## kyanite (Al2SiO5) (P-1), Pb(Al) (site 3 of 4), 1 in 8
DFT-LDA results
remark: doubtful
net spin magnetisation per cell: 0.487 μB
highest spin moment of any atom: 0.133 μB

## TiSi2-type titanium digermanide(001), 6.6 Å film
DFT-LDA results
remark: doubtful: it includes the strain energy of another functional's geometry
specific surface energy: 1.9 J/m2

## ordered HgTe0.25S0.75 (P-43m)
GGA-PBEsol results
Γ-point frequency of the computational cell's topmost phonon branch: 246.6 cm⁻¹
ΔH_mix relative to HgTe (F-43m) and HgS (F-43m): 24.06 meV per atom

## SnGeSeTe (Pm), V(Se)^0 (next to 3 Ge), 32-atom cell
HSE06@PBE results
calculated largest E_g near the Fermi energy: 0.681 eV
calculated electronic gap between occupied and empty levels: 0.681 eV